Crystal  Space group  Functional  Energy at which direct absorption first reaches 1 per micrometre [eV]  Calculated absorption onset energy minus bandgap [eV]  Energy at which direct absorption first reaches 10 per micrometre [eV]  Optical absorption coefficient for vertical transitions at a wavelength of 589 nm [per μm]  Maximum theoretical PV efficiency for a 0.5-micrometer-thick absorber (direct absorption only) [%]
CaSeO3  P21, no. 4  r²SCAN shifted to the HSE06 gap  5.76  0.23  6.16  0.00  0.0